Relaxed structures from a DFT study of these cases:
- a regular As-As bond with added 2 F near the interface of Al2O3 on As-terminated In0.5Ga0.5As(001)
- a regular As-As bond near the interface of Al2O3 on As-terminated In0.5Ga0.5As(001)

They can include metastable forms and reference structures, such as a clean host or a free molecule. Learned potentials proposed many of the starting structures, and made any amorphous part.

A periodic cell (Al58As56F2Ga24H4In24O81), relaxed in r2SCAN:
249
Lattice="11.849 0 0 0 11.7451 0 -0.5169 -0.4714 31.2563" pbc="T T T"
As 4.276 4.707 0.127
As 9.133 7.196 0.204
As 8.149 1.95 0.258
As 10.664 5.151 0.275
H 5.388 5.724 0.311
As 0.859 6.584 0.282
As 0.932 0.908 0.395
As 3.363 9.383 0.602
As 10.98 10.935 0.589
In 5.882 2.804 1.474
In 11.589 8.52 1.637
Ga 8.831 0.112 1.677
In 11.524 2.934 1.805
Ga 2.694 5.742 1.764
In 5.545 8.93 1.845
Ga 2.632 11.399 1.833
Ga 8.935 5.809 2.172
As 4.196 1.3 2.966
As 7.537 10.135 3.035
As 1.491 4.186 3.239
As 7.348 4.248 3.195
As 4.164 7.15 3.249
As 1.321 9.969 3.348
As 10.096 1.402 3.369
As 10.24 7.301 3.551
In 5.822 11.611 4.522
Ga 2.895 2.706 4.624
In 5.762 5.7 4.721
Ga 2.829 8.641 4.746
Ga 8.695 2.839 4.763
In -0.033 5.67 4.817
Ga 8.733 8.721 4.798
In 11.707 11.581 4.766
As 1.51 1.314 6.146
As 7.328 1.308 6.137
As 4.242 10.165 6.097
As 4.179 4.192 6.153
As 10.093 4.272 6.21
As 1.508 7.187 6.247
As 7.334 7.221 6.171
As 10.068 10.181 6.243
In -0.125 2.769 7.623
Ga 2.839 5.68 7.646
Ga 8.719 5.765 7.643
Ga 2.861 11.588 7.614
Ga 8.698 -0.113 7.659
In 5.76 2.756 7.664
In 5.761 8.696 7.656
In 11.689 8.654 7.666
As 4.179 1.29 9.138
As 10.1 1.323 9.082
As 1.446 4.254 9.098
As 7.355 4.279 9.09
As 4.182 7.166 9.081
As 10.069 7.204 9.13
As 1.474 10.135 9.085
As 7.36 10.161 9.122
Ga 8.748 2.813 10.526
Ga 2.803 8.61 10.545
In -0.148 -0.148 10.555
In 5.789 -0.146 10.643
Ga 2.803 2.788 10.562
In 5.741 5.721 10.597
In 11.653 5.688 10.572
Ga 8.717 8.701 10.599
As 1.405 1.373 12.009
As 7.399 1.406 12.03
As 1.393 7.166 12.004
As 7.329 7.214 12.03
As 4.202 10.034 12.003
As 10.11 10.163 12.05
As 4.152 4.228 12.064
As 10.093 4.195 12.058
Ga 2.811 -0.173 13.313
Ga 8.677 5.695 13.423
Ga 8.789 -0.022 13.493
Ga 2.692 5.659 13.483
In -0.168 8.641 13.514
In -0.157 2.775 13.621
In 5.817 2.832 13.574
In 5.769 8.628 13.62
As 4.156 1.234 14.788
As 1.435 10.243 14.815
As 4.018 7.097 14.93
As 9.987 7.134 14.874
As 7.431 10.274 14.89
As 1.4 4.244 15.137
As 7.333 4.409 15.067
As 10.134 1.333 15.162
Ga 2.861 8.849 16.256
Ga 8.794 8.776 16.314
In 5.64 -0.204 16.383
Ga 2.794 2.513 16.404
Ga 8.703 2.921 16.493
In 11.534 5.775 16.489
In -0.079 -0.244 16.624
In 5.525 5.711 16.586
As 0.769 7.964 17.494
As 6.585 7.975 17.492
As 4.565 3.507 17.746
H 8.429 0.317 17.755
As 2.13 0.576 17.779
As 7.322 1.355 17.791
As 4.658 9.59 17.84
As 10.654 9.452 17.926
As 9.974 4.503 18.225
H 1.1 7.683 18.947
Al 2.998 3.961 19.418
O 9.613 -0.257 19.739
O 1.394 4.672 19.719
Al -0.178 3.753 19.846
O 6.853 5.916 19.794
O -0.015 1.966 19.95
Al 8.607 5.715 19.945
Al 6.905 7.864 19.89
Al 1.559 1.067 20.068
Al 7.464 1.754 20.232
O 6.928 9.639 20.174
O 4.541 0.358 20.307
O 8.765 7.495 20.345
Al 10.404 1.038 20.508
O 9.139 2.33 20.52
O 3.807 5.192 20.511
Al 8.334 10.674 20.523
O 2.742 2.501 20.611
O 6.089 2.807 20.703
Al 5.646 10.848 20.682
Al 4.494 1.972 20.757
Al 5.455 5.769 20.853
O 7.146 0.175 20.992
Al 2.122 5.865 21.011
O 5.445 7.539 21.077
O 1.114 -0.116 21.256
O 2.63 7.537 21.406
O 11.128 3.903 21.553
O 8.704 4.955 21.564
O 0.387 6.401 21.578
Al 9.826 8.237 21.623
O -0.327 8.893 21.805
O 9.101 9.852 21.885
Al 9.327 3.337 22.006
Al 4.137 8.337 22.019
O 4.747 10.053 22.051
O 10.489 0.715 22.28
Al 0.611 10.41 22.346
O 6.211 5.146 22.374
Al 1.061 7.867 22.377
O 4.395 2.671 22.477
Al 6.164 3.343 22.467
O 2.001 4.784 22.461
O 7.78 2.543 22.635
Al 0.2 4.989 22.608
Al 2.696 3.211 22.724
Al 7.884 5.883 22.895
O 9.21 7.17 22.932
O 1.919 9.425 23.004
O 1.207 2.45 23.248
Al 11.394 1.841 23.313
Al 9.685 10.78 23.268
O 10.104 3.017 23.642
Al 4.787 10.995 23.623
O 5.868 0.777 23.728
O 4.084 7.74 23.725
O 11.375 10.664 23.817
Al 7.466 1.457 24.006
O 8.446 -0.017 24.058
O 3.522 0.539 24.131
O 1.162 7.36 24.096
O 6.085 3.2 24.306
O 8.295 4.843 24.335
O -0.399 5.188 24.273
O 7.062 7.013 24.285
Al 4.624 1.976 24.43
O 6.113 10.053 24.444
Al 2.555 8.599 24.538
O 3.181 3.298 24.571
Al 8.81 7.665 24.605
O 9.017 9.398 24.56
Al 5.354 7.185 24.819
O -0.006 1.34 24.948
Al 9.956 4.34 24.863
O 3.739 9.987 24.877
Al 6.666 4.674 25.129
Al 7.7 10.417 25.071
Al 1.497 2.38 25.171
O 5.052 5.476 25.27
Al 0.708 6.162 25.347
Al -0.156 -0.325 25.377
Al 3.002 -0.267 25.684
Al 3.513 4.629 25.742
O 7.849 1.665 25.793
O 9.782 6.857 25.772
O 2.401 5.929 25.89
O 1.344 10.777 25.971
Al 5.297 9.855 26.067
O 0.873 3.661 26.159
O 2.434 1.327 26.291
O 4.917 2.043 26.261
O 5.302 8.084 26.346
O 2.19 8.452 26.285
O 10.286 0.048 26.435
O 9.866 3.422 26.357
Al 9.487 1.667 26.558
O 7.067 10.158 26.692
Al 6.544 2.409 26.752
O 6.867 4.15 26.763
O 4.382 11.169 26.899
O 0.281 6.701 27.043
O 11.161 9.306 27.124
Al 10.363 7.696 27.225
O 3.216 3.822 27.348
Al 1.107 9.547 27.307
Al 2.182 7.031 27.424
Al 3.505 2.047 27.525
Al 1.167 3.645 27.881
O 8.706 8.335 27.863
Al 10.563 10.816 27.924
Al 5.243 7.629 28.099
Al 9.741 3.726 28.171
O 3.826 6.581 28.186
O 9.369 1.94 28.32
O 6.876 2.061 28.409
Al 7.682 9.83 28.392
O 0.376 11.113 28.443
Al 6.823 4.819 28.489
O 8.605 5.025 28.489
O 6.628 6.601 28.533
O -0.454 4.154 28.567
O 1.735 5.31 28.644
O 1.78 8.5 28.641
Al 4.771 -0.4 28.655
O 1.782 2.099 28.652
O 9.009 11.049 28.691
O 5.168 4.162 28.78
Al 3.559 4.929 28.824
O 10.399 6.864 28.827
O 4.668 9.191 28.757
O 4.459 1.447 28.937
Al -0.006 5.871 28.922
O 6.531 11.261 28.942
Al 8.511 6.869 28.951
Al 7.912 0.758 29.123
O 2.961 11.118 29.226
Al 1.492 0.447 29.292
Al 3.068 9.339 29.537
Al 5.677 2.634 29.617
F 7.275 8.9 29.8
F 6.987 3.896 30.149
H 10.126 10.183 30.409

A periodic cell (Al58As56F2Ga24H4In24O81), relaxed in r2SCAN:
249
Lattice="11.849 0 0 0 11.7451 0 -0.5169 -0.4714 31.2563" pbc="T T T"
As 4.188 4.617 0.147
As 8.151 1.917 0.333
H 5.349 5.644 0.258
As 1.004 0.797 0.415
As 10.594 4.797 0.393
As 7.205 6.728 0.394
As 0.678 6.392 0.47
As 3.494 9.321 0.627
As 11.016 10.857 0.58
In 5.877 2.747 1.556
In 5.797 8.627 1.653
Ga 8.845 0.055 1.753
In 11.64 2.83 1.775
In 0.01 8.589 1.778
Ga 2.743 11.314 1.798
Ga 2.689 5.641 1.874
Ga 8.858 5.719 1.939
As 4.178 1.27 3.003
As 7.469 10.141 3.059
As 7.364 4.198 3.231
As 4.191 7.126 3.241
As 1.483 4.103 3.324
As 10.11 7.316 3.307
As 10.159 1.365 3.369
As 1.446 10.015 3.441
In 5.818 11.593 4.54
Ga 2.91 2.678 4.694
In 5.757 5.652 4.722
In 11.712 5.718 4.675
Ga 8.714 8.72 4.718
Ga 8.71 2.778 4.76
Ga 2.89 8.572 4.785
In 11.7 11.553 4.811
As 7.352 7.2 6.139
As 4.262 10.136 6.128
As 1.517 1.277 6.188
As 7.341 1.272 6.156
As 4.202 4.159 6.197
As 10.096 4.277 6.167
As 1.461 7.135 6.197
As 10.069 10.109 6.238
In -0.125 2.782 7.603
Ga 2.809 5.65 7.624
Ga 8.723 5.75 7.622
Ga 2.872 11.551 7.641
In 5.794 2.728 7.689
In 11.703 8.615 7.665
In 5.795 8.66 7.655
Ga 8.711 11.587 7.651
As 10.106 1.314 9.061
As 1.444 4.235 9.11
As 7.372 4.272 9.099
As 4.168 7.146 9.057
As 10.075 7.178 9.134
As 1.474 10.103 9.097
As 7.374 10.134 9.135
As 4.193 1.268 9.153
In -0.146 -0.153 10.541
Ga 8.761 2.796 10.524
Ga 2.813 8.587 10.546
Ga 2.811 2.77 10.564
In 5.734 5.711 10.58
In 11.656 5.672 10.581
Ga 8.731 8.678 10.603
In 5.801 11.575 10.65
As 1.409 1.355 12.012
As 7.408 1.393 12.034
As 1.4 7.151 12.014
As 7.326 7.199 12.028
As 4.207 10.016 12.013
As 4.155 4.221 12.068
As 10.098 4.177 12.069
As 10.121 10.156 12.051
Ga 2.816 -0.185 13.316
Ga 8.679 5.687 13.42
Ga 8.8 -0.032 13.495
Ga 2.7 5.649 13.494
In -0.155 8.639 13.516
In -0.146 2.761 13.625
In 5.823 2.824 13.569
In 5.777 8.613 13.623
As 4.156 1.231 14.791
As 1.445 10.238 14.832
As 4.024 7.09 14.948
As 9.99 7.131 14.871
As 7.441 10.262 14.893
As 1.406 4.233 15.149
As 7.334 4.406 15.069
As 10.142 1.325 15.172
Ga 2.867 8.843 16.276
Ga 8.806 8.772 16.321
In 5.646 -0.212 16.37
Ga 2.797 2.505 16.415
Ga 8.707 2.922 16.485
In 11.537 5.774 16.486
In -0.072 -0.248 16.638
In 5.538 5.707 16.599
As 0.773 7.958 17.507
As 6.596 7.976 17.506
H 8.42 0.325 17.757
As 2.135 0.577 17.805
As 7.315 1.364 17.777
As 4.566 3.499 17.767
As 10.661 9.446 17.942
As 4.673 9.598 17.857
As 9.967 4.519 18.233
H 1.099 7.665 18.959
Al 2.995 3.979 19.422
O 9.596 -0.237 19.729
O 1.391 4.685 19.715
Al -0.179 3.76 19.831
O 6.863 5.924 19.81
Al 6.91 7.875 19.903
O -0.014 1.971 19.957
Al 8.616 5.736 19.97
Al 1.565 1.072 20.094
Al 7.446 1.772 20.208
O 6.923 9.649 20.183
O 4.52 0.393 20.314
O 8.762 7.513 20.386
Al 10.387 1.059 20.488
O 9.122 2.347 20.512
O 3.804 5.204 20.526
Al 8.32 10.694 20.521
Al 5.618 10.858 20.641
Al 4.497 2.01 20.748
O 2.731 2.533 20.657
O 6.091 2.842 20.702
Al 5.459 5.782 20.86
O 7.12 0.195 20.969
Al 2.113 5.888 21.003
O 5.445 7.55 21.075
O 1.144 -0.101 21.3
O 2.631 7.556 21.407
O 11.115 3.909 21.54
O 0.371 6.437 21.54
O 8.713 4.99 21.601
Al 9.832 8.268 21.654
O -0.323 8.919 21.853
O 9.111 9.89 21.882
Al 9.315 3.354 21.992
Al 4.143 8.344 22.016
O 4.712 10.071 22.02
O 10.493 0.734 22.261
O 6.212 5.176 22.391
Al 1.068 7.871 22.391
Al 0.629 10.425 22.385
O 4.407 2.699 22.488
Al 6.163 3.383 22.468
O 1.959 4.799 22.452
O 7.769 2.583 22.631
Al 0.156 5.036 22.567
Al 2.69 3.232 22.679
Al 7.893 5.927 22.931
O 9.259 7.196 22.98
O 1.904 9.414 23.054
O 1.218 2.458 23.249
Al 9.708 10.863 23.233
Al 11.399 1.856 23.302
O 10.084 3.006 23.627
Al 4.759 11.015 23.588
O 4.109 7.745 23.726
O 5.857 0.787 23.764
O 11.386 10.746 23.837
O 8.44 0.057 23.994
Al 7.444 1.518 24.009
O 3.502 0.564 24.116
O 1.25 7.257 24.064
O 11.395 5.207 24.235
O 7.077 7.096 24.227
O 6.109 3.197 24.326
Al 4.605 1.999 24.425
O 8.3 4.876 24.384
O 6.092 10.041 24.372
O 9.014 9.481 24.536
O 3.19 3.349 24.567
Al 8.785 7.754 24.616
Al 2.572 8.563 24.551
Al 9.954 4.299 24.849
Al 5.391 7.198 24.808
O 3.729 10.014 24.862
O -0.028 1.433 24.977
Al 7.668 10.496 24.958
Al 1.499 2.46 25.146
Al 6.714 4.628 25.203
O 5.145 5.486 25.324
Al 0.85 5.965 25.281
Al -0.154 -0.239 25.399
Al 2.982 -0.237 25.671
O 7.846 1.679 25.801
Al 3.602 4.625 25.785
O 2.534 5.958 25.892
O 9.553 6.998 25.943
Al 5.272 9.894 26.005
O 1.327 10.824 25.994
O 0.899 3.833 26.09
O 2.407 1.381 26.258
O 4.869 2.107 26.27
O 5.33 8.128 26.325
O 2.208 8.499 26.298
O 9.872 3.446 26.384
O 10.291 0.087 26.468
Al 9.46 1.691 26.608
O 7.045 10.345 26.594
Al 6.516 2.357 26.773
O 6.899 4.09 26.843
O 0.331 6.71 26.812
O 4.371 11.19 26.893
Al 10.661 7.566 27.142
O 11.14 9.284 27.158
Al 1.111 9.586 27.325
O 3.169 3.848 27.398
Al 2.141 7.038 27.411
Al 3.439 2.058 27.547
Al 1.145 3.725 27.861
Al 10.539 10.802 27.937
Al 5.218 7.628 28.06
Al 9.707 3.78 28.21
O 3.801 6.588 28.197
Al 7.62 10.065 28.249
O 8.404 8.55 28.303
O 6.764 1.883 28.397
O 9.289 2.025 28.359
O 0.348 11.111 28.445
Al 6.8 4.838 28.538
O 6.609 6.615 28.491
O 1.714 2.109 28.609
O 11.374 4.159 28.595
O 8.597 5.1 28.572
O 1.738 8.483 28.641
O 1.658 5.387 28.672
O 8.98 11.175 28.663
Al 4.712 11.299 28.67
O 5.141 4.17 28.839
O 10.445 6.889 28.781
O 4.661 9.176 28.762
Al 3.522 4.958 28.882
Al 8.532 6.924 28.923
O 4.377 1.416 28.95
O 6.478 11.147 29.079
Al 7.937 0.828 29.223
O 2.912 11.072 29.2
Al 1.463 0.446 29.301
Al -0.073 5.777 29.293
Al 5.621 2.585 29.61
Al 3.04 9.289 29.566
F 7.059 3.714 30.023
H 10.227 10.033 30.394
F 8.294 7.161 30.67

A periodic cell (Al58As56F2Ga24H4In24O81, charge -1, net moment 1 μB), relaxed in r2SCAN:
249
Lattice="11.849 0 0 0 11.7451 0 -0.5169 -0.4714 31.2563" pbc="T T T"
As 1.118 0.774 0.444
As 8.695 1.808 0.425
As 10.597 4.705 0.428
H 5.164 4.88 0.367
As 7.033 6.309 0.482
As 0.608 6.358 0.454
As 3.595 9.273 0.61
As 11.216 10.761 0.606
In 5.886 8.39 1.596
In 11.657 2.755 1.806
Ga 2.653 5.634 1.778
In 0.077 8.508 1.817
Ga 2.894 11.267 1.802
In 6.562 2.272 1.92
Ga 8.883 5.702 1.919
Ga 9.178 11.676 1.853
As 4.349 1.209 3.038
As 7.568 10.027 3.005
As 4.201 7.05 3.229
As 1.554 4.051 3.307
As 10.18 7.233 3.342
As 7.571 4.166 3.41
As 1.549 9.965 3.444
As 10.32 1.296 3.541
In 5.911 11.438 4.556
Ga 3.018 2.647 4.676
In -0.061 5.624 4.686
In 5.791 5.596 4.708
Ga 8.782 8.655 4.717
Ga 2.949 8.488 4.793
Ga 8.845 2.704 4.912
In -0.003 11.456 4.907
As 7.415 7.13 6.147
As 1.653 1.232 6.223
As 7.412 1.159 6.198
As 4.276 4.108 6.229
As 1.514 7.067 6.222
As 4.332 10.038 6.165
As 10.22 4.225 6.272
As 10.141 10.026 6.271
In -0.006 2.704 7.65
Ga 2.873 5.596 7.642
Ga 8.787 5.701 7.648
In 5.866 2.65 7.693
In -0.084 8.537 7.693
In 5.874 8.578 7.678
Ga 2.973 11.494 7.667
Ga 8.79 11.507 7.685
As 10.177 1.256 9.087
As 7.429 4.211 9.115
As 4.227 7.091 9.088
As 1.539 10.049 9.112
As 4.269 1.217 9.196
As 1.526 4.185 9.157
As 10.127 7.125 9.178
As 7.438 10.067 9.17
Ga 8.823 2.745 10.534
Ga 2.882 2.719 10.599
In -0.138 5.613 10.601
In 5.789 5.648 10.592
Ga 2.869 8.54 10.562
Ga 8.786 8.626 10.636
In -0.082 11.533 10.556
In 5.87 11.517 10.674
As 1.456 1.311 12.034
As 1.447 7.107 12.033
As 7.366 7.15 12.05
As 4.253 9.975 12.038
As 7.463 1.352 12.055
As 10.142 4.133 12.095
As 4.207 4.182 12.103
As 10.171 10.118 12.077
Ga 2.858 11.519 13.333
Ga 8.719 5.648 13.435
Ga 8.849 -0.065 13.511
Ga 2.739 5.611 13.513
In -0.109 8.598 13.526
In -0.104 2.717 13.639
In 5.872 2.782 13.584
In 5.816 8.567 13.639
As 4.187 1.204 14.806
As 1.474 10.207 14.849
As 10.024 7.104 14.882
As 7.478 10.23 14.901
As 4.05 7.06 14.972
As 7.363 4.38 15.084
As 10.174 1.301 15.197
As 1.435 4.199 15.169
Ga 8.84 8.746 16.33
Ga 2.888 8.815 16.29
In 5.682 -0.24 16.365
Ga 2.816 2.467 16.428
Ga 8.733 2.906 16.495
In 11.564 5.75 16.496
In 5.564 5.676 16.615
In -0.049 11.468 16.649
As 0.794 7.934 17.528
As 6.614 7.961 17.5
H 8.429 0.32 17.777
As 2.146 0.55 17.824
As 7.323 1.357 17.774
As 4.564 3.479 17.796
As 4.693 9.586 17.861
As 10.683 9.422 17.959
As 9.952 4.538 18.238
H 1.117 7.641 18.98
Al 2.969 3.995 19.414
O 9.595 -0.221 19.729
O 1.367 4.704 19.701
Al -0.205 3.784 19.833
O 6.85 5.935 19.809
O -0.039 1.998 19.932
Al 6.897 7.892 19.893
Al 8.602 5.756 19.972
Al 1.536 1.098 20.085
Al 7.429 1.791 20.196
O 6.916 9.668 20.163
O 4.51 0.425 20.293
O 8.741 7.537 20.38
Al 10.368 1.089 20.484
O 9.097 2.374 20.508
O 3.78 5.23 20.506
Al 8.304 10.72 20.508
O 2.698 2.552 20.641
Al 5.6 10.877 20.597
Al 4.476 2.047 20.712
O 6.083 2.864 20.687
Al 5.437 5.801 20.847
O 7.101 0.213 20.949
Al 2.089 5.911 20.982
O 5.422 7.57 21.049
O 1.08 -0.059 21.292
O 2.6 7.589 21.357
O 11.099 3.914 21.549
O 0.343 6.456 21.516
O 8.697 5.014 21.605
Al 9.796 8.307 21.648
O -0.36 8.951 21.819
O 9.078 9.933 21.886
Al 9.282 3.372 22.002
Al 4.113 8.373 21.974
O 4.69 10.095 21.973
O 10.446 0.791 22.262
Al 1.04 7.913 22.333
Al 6.141 3.398 22.447
O 1.942 4.834 22.438
O 6.186 5.194 22.377
Al 0.575 10.459 22.373
O 4.383 2.738 22.456
O 7.747 2.601 22.639
Al 0.136 5.061 22.56
Al 2.674 3.268 22.684
Al 7.86 5.955 22.923
O 9.227 7.231 22.965
O 1.868 9.453 23.005
O 1.181 2.512 23.24
Al 9.655 10.922 23.238
Al 11.357 1.914 23.294
Al 4.736 11.05 23.537
O 10.046 3.062 23.647
O 4.068 7.763 23.676
O 5.832 0.815 23.751
O 11.337 10.777 23.824
O 8.416 0.133 24.04
O 1.219 7.311 24.005
O 3.479 0.593 24.06
Al 7.389 1.586 24.062
O 11.374 5.239 24.228
O 7.033 7.145 24.176
O 6.085 3.21 24.297
O 6.067 10.075 24.326
Al 4.583 2.019 24.423
O 8.248 4.91 24.387
Al 2.536 8.597 24.51
O 8.966 9.53 24.519
O 3.174 3.382 24.559
Al 8.729 7.804 24.587
Al 5.349 7.221 24.758
O 3.692 10.035 24.781
Al 9.914 4.36 24.874
O -0.072 1.463 24.953
Al 7.624 10.546 24.952
Al 1.444 2.494 25.121
Al 6.658 4.633 25.179
Al 0.808 6.068 25.23
O 5.106 5.516 25.28
Al -0.204 -0.205 25.391
Al 2.939 -0.229 25.602
Al 3.563 4.673 25.784
O 2.478 5.991 25.849
O 7.752 1.711 25.893
O 9.5 7.015 25.89
Al 5.229 9.911 25.942
O 1.285 10.847 25.957
O 0.885 3.83 26.111
O 2.369 1.395 26.167
O 4.865 2.127 26.258
O 5.27 8.155 26.266
O 2.184 8.53 26.264
O 9.796 3.502 26.413
O 10.252 0.138 26.468
Al 9.403 1.731 26.631
O 6.987 10.357 26.572
O 0.271 6.804 26.729
O 6.798 4.145 26.84
O 4.313 11.183 26.813
Al 6.459 2.394 26.93
Al 10.584 7.61 27.103
O 11.092 9.327 27.14
Al 1.073 9.613 27.3
Al 3.335 2.113 27.441
O 3.257 3.924 27.426
Al 2.079 7.056 27.39
Al 1.06 3.767 27.873
Al 10.496 10.84 27.939
Al 5.161 7.698 28.011
O 3.768 6.631 28.163
Al 7.593 10.114 28.228
Al 9.628 3.799 28.282
O 8.395 8.596 28.257
O 9.214 2.049 28.369
Al 6.711 4.986 28.444
O 6.57 6.729 28.439
O 0.312 11.152 28.424
O 1.647 2.137 28.518
O 11.305 4.179 28.618
O 1.567 5.471 28.566
O 1.7 8.51 28.614
Al 4.64 11.28 28.587
O 4.258 1.377 28.73
O 6.719 2.135 28.656
O 8.456 5.05 28.738
O 10.388 6.855 28.697
O 4.627 9.249 28.708
O 8.939 11.217 28.658
Al 3.481 5.051 28.975
Al 8.523 7.008 29.026
O 6.434 11.265 29.002
O 5.23 4.24 29.06
O 2.864 11.073 29.172
Al 1.442 0.478 29.283
Al 7.885 0.87 29.31
Al -0.126 5.808 29.294
Al 5.239 2.539 29.606
Al 3 9.302 29.561
H 10.225 10.09 30.444
F 8.558 7.301 30.685
F 5.201 1.795 31.116
As 3.211 4.051 31.192
